DFT results

- NbCo4Pt5 (Pmmm), transition: Curie: PBE force theorem, mean field MFA Curie temperature from force-theorem Jij 1277 K
- TiFe (Cmmm), transition: Curie: PBE force theorem, mean field MFA Curie temperature from force-theorem Jij 706 K